Computed values

tetragonal LiRb₅O₂Te in P4/mmm, no. 123; r2SCAN+rVV10; conduction-band effective mass: 0.44 m_e
tetragonal Pd₂Ni₅Cr in I4/mmm, no. 139; r2SCAN; σ_abs/V for a small spherical nanoparticle in water at λ = 400–700 nm: 13 μm²/μm³; σ_abs/V for a small spherical nanoparticle in water at λ = 700–1350 nm: 2.8 μm²/μm³
TlOF in Pnma; r2SCAN; effective hole mass parallel to b: 1.2 m_e; hole eff. mass (a direction): 2.1 m_e; hole effective mass along the c axis: 11 m_e
CaReN3 in C2/c; r2SCAN shifted to the HSE06 gap; RI at 589 nm (vibration direction 6° from a): 2.67; b-axis refractive index at 589 nm: 2.68; index of refraction at 589 nm almost perpendicular to the ab-plane: 2.92
NiPtZn2 in I4/mmm; r2SCAN; single-crystal elastic constant C11: 244 GPa; single-crystal elastic constant C12: 137 GPa; single-crystal elastic constant C13: 166 GPa; single-crystal elastic constant C33: 215 GPa; single-crystal elastic constant C44: 91.5 GPa; single-crystal elastic constant C66: 87.9 GPa
triclinic PdCu₂KBr₈ in P-1, no. 2; r2SCAN+U+rVV10; n(Br 4p) per atom summed over filled states: 5.4; Br 4p-band center vs. E_F (occupied states): -2.43 eV
trigonal Sn₇Pd₁₂Y₂ in P-3, no. 147; r2SCAN; n(Sn 5p) per atom summed over filled states: 2.7; Sn 5p-band center vs. E_F (occupied states): -3.58 eV
tetragonal GaIn₄Ba₂Ge₃ in P-4m2, no. 115; r2SCAN; mean Bader basin volume V_Bader of Ba: 28.7 Å^3; mean Bader basin volume V_Bader of In: 26.0 Å^3; mean Bader basin volume V_Bader of Ga: 24.9 Å^3; mean Bader basin volume V_Bader of Ge: 28.1 Å^3
orthorhombic AlPtMg in Pnma, no. 62; r2SCAN; CIELAB lightness: 87; CIELAB a*: 1; CIELAB b* (+ yellow, − blue): 9; chroma (C*_ab): 9
rhombohedral ZnCs₄Sb₂ in R-3m, no. 166; r2SCAN+rVV10; n(Sb 5p) per atom summed over filled states: 4.7; occupied Sb 5p band centre relative to the VBM: -0.72 eV
tetragonal RhLaAsO in P4/nmm, no. 129; r2SCAN; electronic DOS at the Fermi energy: 0.38 per eV per atom
monoclinic AcSCl in P2₁/c, no. 14; r2SCAN+rVV10; formation energy relative to the convex hull: 21 meV atom⁻¹; energy of cohesion: 5.46 eV per atom; theoretical density: 5.20 g/cm3; energy of formation including the spin-orbit interaction: -2.709 eV per atom